When a Cl atom (bonded to Nb, and to 2 Ru of the surface; one of 2 alike) of intact adsorbed NbCl5 on bare (0001)-oriented ruthenium surface (adsorbed at a surface density of 0.99 × 10¹⁴ per cm²) is calculated with RPBE ΔSCF on r2SCAN+rVV10 geometries (remark: its lab check passed, but had no case like this), the Cl 2p3/2 XPS peak position on a Fermi-referenced binding-energy scale calibrated with one measured line is 198.88 eV.
When the 12 O atoms (those within 4 Å of the defect) at an O vacancy (charge 0; the missing O was bonded to 1 In and 2 Ga; nearest metals Ga at 1.2 Å, In at 1.9 Å, Ga at 2.1 Å, Ga at 3.3 Å and Zn at 3.4 Å) in a-InGaZnO (In:Ga:Zn = 2:1:2) is calculated with r2SCAN (remark: not checked against measurements; a learned potential made the glass; it may ionize in a larger cell), the mean O 1s ΔBE (initial state, same atoms, defective minus defect-free) is -0.05 eV.
When Zn on Ga's site in wurtzite GaN in P63mc (charge 0, spin 1/2, about Cs symmetry, nucleus: N with 3 Ga at 1.91 to 1.93 Å and 1 Zn at 1.99 Å, 3.32 Å from the atom with the most spin, mean of 2 alike) is calculated with HSE06, the isotropic ¹⁴N hfcc is 2.20 MHz, the axial part b of the ¹⁴N hyperfine interaction (A∥ = a_iso + 2b) is 3.28 MHz, the CQ(¹⁴N) is -0.79 MHz, the quadrupolar asymmetry parameter ηQ is 0.78, the net spin within the atom's Voronoi cell is 0.060 electrons and the net s-electron spin within the atom's projector augmented-wave sphere is 0.002 electrons.
When three-step thermal ALD of RhAl with Rh(CH2CHCH2)(CO)2, Al(CH3)2Cl and H2 pulses, in that order, on RhAl(110) with mixed Al–Rh termination (doses: 10 Pa for 2 s then 100 Pa for 10 s then 100 Pa for 10 s, with 5 s purges) is calculated with a mean-field microkinetic model on RPBE//rev-vdW-DF2 (worse than guessing on published processes) (remark: this model missed its lab check; the model has no sink for the precursor's carbon, so any that stays limits growth; self-limited growth), the net areal density of Al atoms added per cycle at 400 °C is 6.5 atoms/nm² and the net areal density of Rh atoms added per cycle at 400 °C is 6.3 atoms/nm².
When cleavage through a sheet of S on Co sites in the (0001) plane of cobalt metal in P6_3/mmc (4.78 S atoms/nm² (1 per 4 primitive surface cells), charge-neutral supercell, cleaved between atomic layers 1.98 Å apart) is calculated with RPBE on rescaled PBEsol geometries (remark: not checked against measurements), the change in rigid work of separation per S atom relative to the pure crystal is -1.58 eV, the maximum traction under rigid separation (estimated at the PBEsol peak-traction opening) is 21.3 GPa and the relative change in peak traction with respect to the pure crystal, estimated at the PBEsol peak opening is -26.2 %.
When the etch step (*O)2SiF(OH) + HF(g) + NH3(g) → (*O)SiF2(OH) + *OH + NH3(g) (HF breaking the Si-O back bond, with NH3 as the proton's relay) on amorphous SiO2 surface bearing 4.1 OH per square nanometre (reactant-state bonds at one Si centre: r(Si–F) = 1.59 Å, r(Si–O) = 1.59/1.61/1.63 Å, cell area = 1.45 nm²) is calculated with HSE06-D3(BJ)//r2SCAN+rVV10 (remark: r2SCAN+rVV10 missed its lab check on barriers; one patch of a glass that a learned potential made; one site of one small amorphous model; the reference surface relaxed to a lower form; the surface is metastable, as it has a lower form), the energy barrier from the adsorbed state is 0.56 eV, the transition state energy with respect to the separated reactants is -0.91 eV and the reverse barrier from an intermediate is 0.33 eV.
We ran DD-r2SCAN on Be on Al's site next to a vacancy of Al in wurtzite AlN in P63mc (net spin 0 μB at charge 0 and 1 μB at charge -1) (remark: the spin is unsure; may be a broken-symmetry spin state; such values missed their lab check) and found that its E_rel (q = 0, from the q = -1 geometry) is 0.81 eV, its Huang–Rhys factor S for relaxation in charge state 0 from the geometry of charge state -1 is 13, its effective phonon energy at charge 0, 0/-1 configuration coordinate is 56 meV, its E_rel (q = -1, from the q = 0 geometry) is 0.66 eV, its Huang–Rhys factor S for relaxation in charge state -1 from the geometry of charge state 0 is 10 and its effective phonon energy at charge -1, 0/-1 configuration coordinate is 55 meV.
When O incorporated on the N sublattice in silicon carbodiimide nitride in Aea2 (Wyckoff site 8b, CN = 1 (C), d_avg = 1.21 Å, elemental reservoirs) is calculated with r2SCAN with HSE06 band edges (remark: not checked against measurements), the defect formation energy at mid-gap is -0.29 eV and the energetically most favorable charge state, Fermi level halfway between VBM and CBM is 0.00 e.
We ran harmonic transition-state theory on rev-vdW-DF2 on bond scission in Ta(CH3)3Cl* to give Ta(CH3)2Cl* and CH3* on the N-terminated ε-TaN(10-11) slab (remark: this method missed its lab check on barriers) and found that its 200 °C forward rate constant, log10(k/s⁻¹) is 8.1, its 300 °C forward rate constant, log10(k/s⁻¹) is 9.0, its 400 °C forward rate constant, log10(k/s⁻¹) is 9.5 and its log10 of the reverse rate constant in s⁻¹ at 300 °C, per site at unit coverages is 3.6.
When the splitting of the Si–N linkage of Si(OSiH3)2(NH2)-NHSiH3 (a molecular model of silicon oxynitride) by a molecule of H3PO4 in aqueous media (3 additional explicit water molecules, 1 M etchant, associative mechanism) is calculated with LC-ωPBE-D3(BJ)/SMD//B3LYP-D4 (remark: this method missed its lab check), the Gibbs free energy of the reactant complex relative to the separated reactants at 25 °C is 3.7 kJ mol⁻¹, the free energy of the Si–O bond-forming transition state TS1 relative to the isolated reactants at 25 °C is 22.5 kJ mol⁻¹, the ΔG(INT1, adduct) at 25 °C relative to separated reactants is -12.2 kJ mol⁻¹, the ΔG‡ of TS2 (2 H transfers) measured from the separated reactants at 25 °C is 4.5 kJ mol⁻¹, the ΔG(IM2) relative to isolated reactants (adduct, T = 25 °C) is -23.3 kJ mol⁻¹ and the Gibbs free energy of TS3 (Si-N bond cleavage) relative to the separated reactants at 25 °C is -5.9 kJ mol⁻¹.
When the Pd + Sb system (two neutral atoms in free space) (lowest potential curve found, separated-atom asymptote set to zero) is calculated with scalar-relativistic CCSD(T) (remark: not checked against measurements), the interaction energy at a separation of 0.9 Å is 411.2 eV, the interaction energy at a separation of 1 Å is 265.2 eV, the interaction energy at a separation of 1.1 Å is 173.0 eV, the interaction energy at a separation of 1.2 Å is 111.3 eV, the interaction energy at a separation of 1.3 Å is 70.34 eV and the interaction energy at a separation of 1.4 Å is 44.17 eV.
When the reaction Hf-N + H2O → Hf-OH + H-N of one molecule with one Hf-N bond in Hf2Si2O5N2 in non-crystalline form (one selected typical bond of 2.12 Å, first shell of 3 O + 2 N around the attacked Hf and 1 Si + 2 Hf around the departing N, where the angles to the bond are 99° and 135°) is calculated with rev-vdW-DF2 on r2SCAN+rVV10 geometries (remark: the same calculation in r2SCAN+rVV10 missed its lab check on reaction energies; a learned potential made the glass; other bonds change too; the search is unsure in glasses with a metal; the attacked bond doesn't fully break), the overall reaction energy from the free gas molecule and guest-free glass to the product (negative if downhill) is 0.37 eV.
We ran HSE06 on r2SCAN geometries on an extra Cu atom in amorphous SiO2 of low density (charge +1, Fermi level at mid-gap, mean over cells' lowest sites) (remark: not checked against measurements; the glass is a bond-switching model) and found that its solution energy with a gas-phase Cu atom as reference is -1.62 eV.
When an In atom (bonded to 5 O; 3.50 Å from the defect) (the lower in shift of 2 such) at interstitial H (charge -1; as H on metal; nearest metals Zn at 1.6 Å, Zn at 1.7 Å, In at 3.0 Å, Zn at 3.3 Å and In at 3.4 Å) in amorphous oxide of In and Zn in the atomic ratio 2:1 is calculated with r2SCAN (remark: not checked against measurements; a learned potential made the glass; usually not the lowest form at this charge; without the cell's charged background, about 0.2 eV higher per unit of positive charge; with the core hole its sign may differ), the In 1s binding energy shift in the initial-state approximation, relative to the In mean in the pristine film is -0.47 eV and the In 1s binding energy shift without final-state effects, relative to the same atom in the absence of the defect is 0.05 eV.
We ran rev-vdW-DF2 on r2SCAN+rVV10 geometries on one Fe atom on free-standing pristine monolayer 1H-WSe2 (remark: the same calculation in r2SCAN+rVV10 missed its lab check) and found that its E_sheet + E_free atom − E_sheet+atom at the most stable site is 1.53 eV.
We ran ωB97X-D3(BJ) on gaseous SiH(OH) (name: hydrido(hydroxo)silicon) and found that its Hirshfeld atomic charge of Si is 0.24 e, its Hirshfeld charge of the lone H atom attached to the central Si atom is -0.11 e and its hydroxo ligand Hirshfeld charge q(OH) is -0.13 e.
When the reaction MoO2Cl2 → MoO2Cl* + Cl* at a full inhibitor layer of trichloro(propyl)silane (bound by Si(nPr)Cl3 → SiC3H7* + 3 Cl*; 2.0 per nm²), less one molecule per cell, on Mo (110), bare (1.54 nm² periodic slab model) is calculated with optB88-vdW//r2SCAN+rVV10 (remark: not checked against measurements; an unconfirmed saddle; the inhibitors move aside, over an unknown barrier; the reference layer relaxed to a lower form), the ETS relative to the separated reactants is -3.61 eV and the reaction barrier from the adsorbed state is 0.02 eV.
We ran rev-vdW-DF2 on Al(N(CH3)2)I* → Al(N(CH3)2)* + I* on Al-terminated Al3Ti(110) and found that its r(Al···I) of the scissile bond in the transition structure is 3.40 angstrom, its imaginary frequency of the transition state (magnitude, rigid slab) is 37 cm-1, its net QTAIM charge on the adsorbate in the transition state is -1.01 e and its ΔZPE‡ (forward) is -0.01 eV.
When a pair made of a vacant Y site and an interstitial H atom in cubic yttrium(III) oxide in Ia-3 (charge -2, on the Y site with 6 O at 2.25 to 2.33 Å, atom: Y with 6 O at 2.15 to 2.39 Å, 3.4 Å from the defect) is calculated with HSE06 ΔSCF on r2SCAN geometries (remark: such values missed their lab check, which had only other elements), the Y 3d core-level shift relative to the same site in the perfect crystal is -0.93 eV and the Y 3d core-level binding energy shift relative to the average over Y sites in the perfect crystal is -0.85 eV.
We ran r2SCAN-D4//ωB97X-D3(BJ) on the gas-phase dissociative ionization e⁻ + Rh(MeCp)2 → Rh(MeCp)⁺ + MeCp + 2 e⁻ (remark: not checked against measurements) and found that its thermochemical threshold at 0 K is 10.04 eV.
We ran CCSD(T)//PBE0-D3(BJ) on the gas-phase reaction SnH3(NHtBu) → SnH3(NH2) + Me2C=CH2 (remark: not checked against measurements) and found that its ΔH‡ (298 K), one step is 272.9 kJ mol⁻¹.
We ran r2SCAN on Ge incorporated on the N sublattice in dititanium nitride in P4_2/mnm and found that its μ(Ge) is 0.0 Bohr magnetons, its relaxation volume ΔV_rel is 19.8 Å3 and its d_min(Ge-Ti) is 2.30 angstrom.
We ran r2SCAN+rVV10 on 4-layer WS2 with AbA CaC BcB CbC stacking (sites labeled bottom to top, uppercase for anions and lowercase for cations) and found that its Δz between the facing atomic planes of layers 1 and 2 (bottom layer = 1) is 3.129 angstrom, its Δz between the facing atomic planes of layers 2 and 3 (bottom layer = 1) is 3.121 angstrom and its Δz between the facing atomic planes of layers 3 and 4 (bottom layer = 1) is 3.137 angstrom.
When the Ag + Ir system (two neutral atoms in free space) (lowest potential curve found, separated-atom asymptote set to zero) is calculated with scalar-relativistic CCSD(T) (remark: not checked against measurements; lacks spin-orbit coupling, which matters here), the interaction energy at a separation of 1.8 Å is 6.769 eV, the interaction energy at a separation of 2 Å is 1.383 eV, the interaction energy at a separation of 2.2 Å is -0.852 eV and the interaction energy at a separation of 2.4 Å is -1.619 eV.